Simulation summary

- tantalum mononitride (P6̄2m, No. 189), Cl on the N site, 1-in-18 replacement: DFT (PBEsol) DOS near E_F (about ±0.4 eV) 0.229 states/eV per atom
- Au-Ag-In compound Au₃Ag₇In₂ (P3m1, No. 156), neutral In-site vacancy (next to 3 Ag, 3 Au and 6 In), periodic cell with 48 atoms: HSE06 hybrid DFT DOS near E_F (about ±0.4 eV) 0.251 states/eV per atom
- ScHfSb (scandium hafnium antimonide) (P4/nmm, No. 129), Mg on the Sc site, 1-in-8 replacement: vdW-DF2 DOS near E_F (about ±0.4 eV) 0.793 states/eV per atom
- Ag-Cu compound AgCu₂ (Fd3̄m, No. 227), neutral Cu-site vacancy, periodic cell with 24 atoms: SCAN DOS near E_F (about ±0.4 eV) 0.299 states/eV per atom
- Ta2Mo (I4/mmm), neutral Mo vacancy, 27-atom cell: r²SCAN+SOC DOS near E_F (about ±0.4 eV) 0.896 states/eV per atom
- Zr2NbSi2 (P4/mbm), neutral H interstitial, 30-atom cell: r²SCAN+D3(BJ)-ATM DOS near E_F (about ±0.4 eV) 0.393 states/eV per atom
- Ga₃Al₃N₅As (P3m1, No. 156), neutral Al-site vacancy (site 3 of 3), periodic cell with 48 atoms: DFT (PBEsol) DOS near E_F (about ±0.4 eV) 0.082 states/eV per atom
- Nb₂MoVS₈ (niobium molybdenum vanadium sulfide) (Pmm2, No. 25): rVV10 DOS near E_F (about ±0.4 eV) 0.479 states/eV per atom, spin polarization around the Fermi energy -14.29 %, G_VRH 25.86 GPa, E_Hill 66.54 GPa, largest local magnetic moment (spin contribution) 1.022 μ_B, Poisson's ratio (Hill) 0.287
- Ba₂IrO₄ (barium iridium oxide) (I4/mmm, No. 139), F on the O site (next to 1 Ir), 1-in-20 replacement: r²SCAN+D3(BJ) DOS near E_F (about ±0.4 eV) 0.401 states/eV per atom
- YSc₃Sb₄ (yttrium scandium antimonide) (Cmmm, No. 65), Zr on the Sc site (site 1 of 2), 1-in-12 replacement: r²SCAN+rVV10 DOS near E_F (about ±0.4 eV) 0.192 states/eV per atom
- Mg-Sc-Au-Al compound MgScAu₄Al₂ (R3̄m, No. 166), neutral Au antisite on the Al site, periodic cell with 32 atoms: HSE06 hybrid DFT DOS near E_F (about ±0.4 eV) 0.327 states/eV per atom
- Sr₂Ir₂GaSi (strontium iridium gallium silicide) (P4mm, No. 99), Al on the Si site, 1-in-4 replacement: vdW-DF2 DOS near E_F (about ±0.4 eV) 0.447 states/eV per atom
- TaMo2 (P-3m1), neutral B interstitial, 36-atom cell: DFT (PBEsol) DOS near E_F (about ±0.4 eV) 0.537 states/eV per atom
- KNaCd₂BiSb (Cm, No. 8): DFT (PBEsol) DOS near E_F (about ±0.4 eV) 0.104 states/eV per atom
- MgCr₅Se₈ (magnesium chromium selenide) (I4̄m2, No. 119), Cl on the Se site (next to 4 Cr), 1-in-16 replacement: MVS DOS near E_F (about ±0.4 eV) 0.271 states/eV per atom, spin polarization around the Fermi energy 99.99 %, cell spin magnetic moment 33 μ_B, largest local magnetic moment (spin contribution) 3.918 μ_B
- Ta-Ir-Ga compound TaIr₂Ga (P4/mmm, No. 123), neutral Ta-site vacancy, periodic cell with 32 atoms: r²SCAN+SOC DOS near E_F (about ±0.4 eV) 0.409 states/eV per atom
- La-Ir-Zn compound La₂Ir₆Zn (P3̄m1, No. 164): MGGAC DOS near E_F (about ±0.4 eV) 0.699 states/eV per atom
- Ca-Nb-Ir-Pt compound CaNb₂IrPt (Fmm2, No. 42): rev-vdW-DF2 DOS near E_F (about ±0.4 eV) 0.709 states/eV per atom
- GdFe₂B₂ (gadolinium iron boride) (I4/mmm, No. 139), neutral Gd antisite on the Fe site, periodic cell with 25 atoms: DFT (PBEsol) DOS near E_F (about ±0.4 eV) 0.835 states/eV per atom, spin polarization around the Fermi energy -15.67 %, cell spin magnetic moment 46.87 μ_B, largest local magnetic moment (spin contribution) 6.961 μ_B
- Y-Pd compound YPd₇ (Fm3̄m, No. 225), neutral Y-site vacancy, periodic cell with 32 atoms: r2SCAN meta-GGA (remark: doubtful) DOS near E_F (about ±0.4 eV) 1.133 states/eV per atom
- Nb₄AlGeC₂ (P6̄m2, No. 187), Bi on the Ge site, 25% Bi doping: DFT (PBEsol) DOS near E_F (about ±0.4 eV) 0.435 states/eV per atom
- Ag-Al compound Ag₅Al₇ (P2/m, No. 10), neutral Ag antisite on the Al site (next to 2 Ag and 10 Al), periodic cell with 24 atoms: DFT-LDA DOS near E_F (about ±0.4 eV) 0.325 states/eV per atom
- Sc₃Sb₂S (P3̄m1, No. 164), neutral Sb antisite on the Sc site (next to 6 Sb), periodic cell with 24 atoms: HSE06 hybrid DFT DOS near E_F (about ±0.4 eV) 0.263 states/eV per atom
- Co-Cu compound Co₆Cu (C2/m, No. 12), Au on the Co site (next to 10 Co and 2 Cu), 1-in-30 replacement: HSE06 hybrid DFT DOS near E_F (about ±0.4 eV) 0.282 states/eV per atom, spin polarization around the Fermi energy -28.05 %, cell spin magnetic moment 55.8 μ_B, largest local magnetic moment (spin contribution) 2.153 μ_B